Computed values

- BaNi4O8 (R-3m): r2SCAN+U with the gap of HSE06, with independent particles 193 nm k value of the film 1.05, film refractive index at 193 nm 1.33